First-principles data

Formula & System & Theory & Remark & Result \\
\hline
AlCl3 adsorbed on Si(100)-(2×1), with one Cl on each dimer atom & coverage 0.85 per nm², intact & RPA+rSE@PBEsol//r2SCAN+rVV10 & not checked against measurements; counts from the monomer, though the vapour can be largely dimers & adsorption energy (negative if bound) -0.48 eV \\
GaCl$_{3}$ on the (111) face of fluorinated bixbyite In$_{2}$O$_{3}$ with 10.1 F/nm² & coverage 0.56 per nm², intact & rev-vdW-DF2//r2SCAN+rVV10 & not checked against measurements; one of several forms of this termination; counts from the monomer, though the vapour can be largely dimers; a bond of the surface opens & adsorption energy (negative if bound) -1.73 eV \\
SiH$_{2}$Cl$_{2}$ adsorption on clean P4_2/mnm SnO$_{2}$(110) & coverage 0.78 per nm², intact & rev-vdW-DF2//r2SCAN+rVV10 & not checked against measurements; depends on the slab's thickness; at best metastable, as a reacted form is lower in r2SCAN+rVV10 & adsorption energy (negative if bound) -0.91 eV \\
F* on clean Ru(10$\bar{1}$0) & coverage 1.09 per nm² & vdW-DF2 & the same calculation in r2SCAN+rVV10 missed its lab check & adsorption energy (negative if bound) -4.25 eV; adsorption energy (against half a free F2 molecule) -3.34 eV \\